Calculations on MoH(ad) + H(ad) → Mo(ad) + H<sub>2</sub>(ad) on Mo(110) with harmonic transition-state theory on r2SCAN+rVV10//rev-vdW-DF2 (remark: the same calculation in rev-vdW-DF2 missed its lab check on barriers; only an estimate, as no saddle converged) yield a base-10 logarithm of the per-site forward rate constant in s⁻¹ at 200 °C and unit coverages of 2.3, a base-10 logarithm of the per-site forward rate constant in s⁻¹ at 300 °C and unit coverages of 4.4, a base-10 logarithm of the per-site forward rate constant in s⁻¹ at 400 °C and unit coverages of 5.9 and a log10 of the reverse rate constant in s⁻¹ at 300 °C, per site at unit coverages of 12.2.
Calculations on the reaction Rh(cod)(Cp)* + O* → Rh(cyclo[CH2CH2CHCHCH2CHCHCH])(Cp)* + OH* on Rh(111) (cod: 1,5-cyclooctadiene) with harmonic transition-state theory on r2SCAN+rVV10//rev-vdW-DF2 (remark: the same calculation in rev-vdW-DF2 missed its lab check on barriers; DFT didn't follow the whole path; the slab's lower magnetic state isn't used) yield a base-10 logarithm of the per-site forward rate constant in s⁻¹ at 200 °C and unit coverages of -0.5, a base-10 logarithm of the per-site forward rate constant in s⁻¹ at 300 °C and unit coverages of 1.8 and a base-10 logarithm of the per-site forward rate constant in s⁻¹ at 400 °C and unit coverages of 3.4.
With harmonic transition-state theory on r2SCAN+rVV10//rev-vdW-DF2, we obtain for the reaction SiFI3* → SiFI2* + I* on Si-terminated hexagonal MoSi2(10-11) (remark: the same calculation in rev-vdW-DF2 missed its lab check on barriers) a log₁₀ of the forward rate constant k<sub>f</sub> (s⁻¹) at 200 °C of 5.8, a log₁₀ of the forward rate constant k<sub>f</sub> (s⁻¹) at 300 °C of 7.0, a log₁₀ of the forward rate constant k<sub>f</sub> (s⁻¹) at 400 °C of 7.8 and a log10 of the reactive uptake coefficient per gas-surface collision at T = 300 °C of -4.7.
Calculations on the reaction Al(CH3CH(CH2)CH3)2(acac)* → Al(CH3CH(CH2)CH3)(acac)* + CH3CH(CH2)CH3* on Al/Ni-terminated NiAl(110) (acac: acetylacetonate) with harmonic transition-state theory on rev-vdW-DF2 (remark: this method missed its lab check on barriers) yield a log₁₀ of the forward rate constant k<sub>f</sub> (s⁻¹) at 200 °C of 6.2, a log₁₀ of the forward rate constant k<sub>f</sub> (s⁻¹) at 300 °C of 7.5, a log₁₀ of the forward rate constant k<sub>f</sub> (s⁻¹) at 400 °C of 8.4, a log10 of the reverse rate constant in s⁻¹ at 300 °C, per site at unit coverages of 2.4 and a log10 of the reactive uptake coefficient per gas-surface collision at T = 300 °C of -3.4.
With harmonic transition-state theory on optB88-vdW//rev-vdW-DF2, we obtain for the reaction CH3N* → CH3* + N* on Ir(111) (remark: the same calculation in rev-vdW-DF2 missed its lab check on barriers) a log₁₀ of the forward rate constant k<sub>f</sub> (s⁻¹) at 200 °C of -5.0, a log₁₀ of the forward rate constant k<sub>f</sub> (s⁻¹) at 300 °C of -1.8, a log₁₀ of the forward rate constant k<sub>f</sub> (s⁻¹) at 400 °C of 0.5 and a log10 of the reverse rate constant in s⁻¹ at 300 °C, per site at unit coverages of 0.0.
Calculations on the reaction CCHCH2CHCCH2CH2CHO* + O* → CCHCH2CCCH2CH2CHO* + OH* on Ru(0001) with harmonic transition-state theory on r2SCAN+rVV10//rev-vdW-DF2 (remark: the same calculation in rev-vdW-DF2 missed its lab check on barriers) yield a base-10 logarithm of the per-site forward rate constant in s⁻¹ at 200 °C and unit coverages of -1.4, a base-10 logarithm of the per-site forward rate constant in s⁻¹ at 300 °C and unit coverages of 1.2, a base-10 logarithm of the per-site forward rate constant in s⁻¹ at 400 °C and unit coverages of 3.0 and a log10 of the reverse rate constant in s⁻¹ at 300 °C, per site at unit coverages of 1.5.
Calculations on the reaction Mo(NH)(CO)2* → Mo(CO)2* + NH* on Mo/N-terminated β-Mo2N(001) with harmonic transition-state theory on optB88-vdW//rev-vdW-DF2 (remark: the same calculation in rev-vdW-DF2 missed its lab check on barriers) yield a log₁₀ of the forward rate constant k<sub>f</sub> (s⁻¹) at 200 °C of 5.9, a log₁₀ of the forward rate constant k<sub>f</sub> (s⁻¹) at 300 °C of 7.2 and a log₁₀ of the forward rate constant k<sub>f</sub> (s⁻¹) at 400 °C of 8.1.
With harmonic transition-state theory on r2SCAN+rVV10//rev-vdW-DF2, we obtain for the reaction Ta(NH2)Br2* → Ta(NH)Br2* + H* on N-terminated ε-TaN(10-11) (remark: the same calculation in rev-vdW-DF2 missed its lab check on barriers) a log₁₀ of the forward rate constant k<sub>f</sub> (s⁻¹) at 200 °C of 4.1, a log₁₀ of the forward rate constant k<sub>f</sub> (s⁻¹) at 300 °C of 5.6, a log₁₀ of the forward rate constant k<sub>f</sub> (s⁻¹) at 400 °C of 6.7 and a log10 of the reverse rate constant in s⁻¹ at 300 °C, per site at unit coverages of -8.5.